{"formula": "Cs₂Te₃", "sg": "#36", "xc": "a fit to the RPA's screening (on r2SCAN's bands)", "range-separation parameter μ [Å⁻¹]": 1.06}
{"formula": "Zn₂AlAsSe₂", "sg": "#36", "xc": "a fit to the RPA's screening (on r2SCAN's bands)", "range-separation parameter μ [Å⁻¹]": 1.21}
{"formula": "TaBO4", "sg": "I41/amd", "xc": "a fit to the RPA's screening (on r2SCAN's bands)", "range-separation parameter μ [Å⁻¹]": 1.51}
{"formula": "CsBiSb", "sg": "C2/m", "xc": "a fit to the RPA's screening (on r2SCAN's bands)", "range-separation parameter μ [Å⁻¹]": 1.06}
{"formula": "InAlSb₂", "sg": "#122", "xc": "a fit to the RPA's screening (on r2SCAN's bands)", "range-separation parameter μ [Å⁻¹]": 1.12}
{"formula": "Hg₂Ga₄GeSiP₈", "sg": "#6", "xc": "a fit to the RPA's screening (on r2SCAN's bands)", "range-separation parameter μ [Å⁻¹]": 1.24}
{"formula": "BeAlF₅", "sg": "#15", "xc": "a fit to the RPA's screening (on r2SCAN's bands)", "range-separation parameter μ [Å⁻¹]": 1.51}
{"formula": "Cs₄Te₃S₃", "sg": "#1", "xc": "a fit to the RPA's screening (on r2SCAN's bands)", "range-separation parameter μ [Å⁻¹]": 1.13}
{"formula": "orthorhombic beryllium silicon nitride", "xc": "a fit to the RPA's screening (on r2SCAN's bands)", "range-separation parameter μ [Å⁻¹]": 1.49}
{"formula": "hexagonal YGaO₃", "sg": "#185", "xc": "a fit to the RPA's screening (on r2SCAN's bands)", "range-separation parameter μ [Å⁻¹]": 1.43}
{"formula": "2H-SiC", "sg": "P63mc", "xc": "a fit to the RPA's screening (on r2SCAN's bands)", "range-separation parameter μ [Å⁻¹]": 1.43}
{"formula": "LiVO₃ (lithium metavanadate)", "sg": "#161", "xc": "a fit to the RPA's screening (on r2SCAN's bands)", "range-separation parameter μ [Å⁻¹]": 1.41}
{"formula": "NH₄In₄I₅", "sg": "#35", "xc": "a fit to the RPA's screening (on r2SCAN's bands)", "range-separation parameter μ [Å⁻¹]": 1.12}
{"formula": "CuAu-ordered copper aluminum disulfide", "xc": "a fit to the RPA's screening (on r2SCAN's bands)", "range-separation parameter μ [Å⁻¹]": 1.29}
{"formula": "Mg₂SnGeP₄", "sg": "#82", "xc": "a fit to the RPA's screening (on r2SCAN's bands)", "range-separation parameter μ [Å⁻¹]": 1.17}
{"formula": "Cs3AgAl4O8", "sg": "P-1", "xc": "a fit to the RPA's screening (on r2SCAN's bands)", "range-separation parameter μ [Å⁻¹]": 1.28}
{"formula": "K6MgCl8", "sg": "Cmce", "xc": "a fit to the RPA's screening (on r2SCAN's bands)", "range-separation parameter μ [Å⁻¹]": 1.26}
{"formula": "SrAgAs", "sg": "#194", "xc": "a fit to the RPA's screening (on r2SCAN's bands)", "range-separation parameter μ [Å⁻¹]": 1.24}
{"formula": "ε-bismuth oxide", "xc": "a fit to the RPA's screening (on r2SCAN's bands)", "range-separation parameter μ [Å⁻¹]": 1.28}
{"formula": "ZnGaAsS", "sg": "#160", "xc": "a fit to the RPA's screening (on r2SCAN's bands)", "range-separation parameter μ [Å⁻¹]": 1.24}
{"formula": "MgAl₂SiN₄", "sg": "#7", "xc": "a fit to the RPA's screening (on r2SCAN's bands)", "range-separation parameter μ [Å⁻¹]": 1.39}
{"formula": "GeSi₅", "sg": "#164", "xc": "a fit to the RPA's screening (on r2SCAN's bands)", "range-separation parameter μ [Å⁻¹]": 1.22}
{"formula": "tetragonal lead tellurite", "xc": "a fit to the RPA's screening (on r2SCAN's bands)", "range-separation parameter μ [Å⁻¹]": 1.29}
{"formula": "Ge₂TeI₂", "sg": "#166", "xc": "a fit to the RPA's screening (on r2SCAN's bands)", "range-separation parameter μ [Å⁻¹]": 1.15}
{"formula": "Sr4V2O4(Se2O5)(SeO3)4", "sg": "Fdd2", "xc": "a fit to the RPA's screening (on r2SCAN's bands)", "range-separation parameter μ [Å⁻¹]": 1.34}
{"formula": "HfSnO₄", "sg": "#13", "xc": "a fit to the RPA's screening (on r2SCAN's bands)", "range-separation parameter μ [Å⁻¹]": 1.46}
{"formula": "NaCuInAlTe₄", "sg": "#82", "xc": "a fit to the RPA's screening (on r2SCAN's bands)", "range-separation parameter μ [Å⁻¹]": 1.11}
{"formula": "ZnAl3ZrN5", "sg": "P63mc", "xc": "a fit to the RPA's screening (on r2SCAN's bands)", "range-separation parameter μ [Å⁻¹]": 1.38}
{"formula": "TiNbO3N", "sg": "P21", "xc": "a fit to the RPA's screening (on r2SCAN's bands)", "range-separation parameter μ [Å⁻¹]": 1.45}
{"formula": "cadmium germanium phosphide chalcopyrite", "xc": "a fit to the RPA's screening (on r2SCAN's bands)", "range-separation parameter μ [Å⁻¹]": 1.22}
{"formula": "tetragonal perovskite RbTaO3", "sg": "P4mm", "xc": "a fit to the RPA's screening (on r2SCAN's bands)", "range-separation parameter μ [Å⁻¹]": 1.41}
{"formula": "PbBi₁₂O₂₀", "sg": "#197", "xc": "a fit to the RPA's screening (on r2SCAN's bands)", "range-separation parameter μ [Å⁻¹]": 1.28}